DFT results

| Compound | Symmetry | System | Method | Result |
|---|---|---|---|---|
| LaHS<sub>2</sub> | P2<sub>1</sub>/m | -3% [100] uniaxial strain | HSE06 hybrid DFT | longest H–X distance (X = first-shell neighbor) 1.341 Å; mean transverse strain ε<sub>trans</sub> 1.154 % |
| H<sub>5</sub>NCl<sub>2</sub> | Imm2 | under 2 GPa | HSE06+D3 | longest H–X distance (X = first-shell neighbor) 1.333 Å; dilatation ΔV/V -9.992 % |
| H<sub>4</sub>SnP<sub>2</sub>F<sub>2</sub> | C2/m | -3% isotropic strain within the (001) plane | r2SCAN+D3(BJ) | longest H–X distance (X = first-shell neighbor) 1.412 Å; strain perpendicular to the (001) plane 3.535 % |
| Rb4HCl3 | Cmmm | at 8 GPa | r2SCAN meta-GGA | longest H–X distance (X = first-shell neighbor) 2.819 Å; dilatation ΔV/V -24.29 % |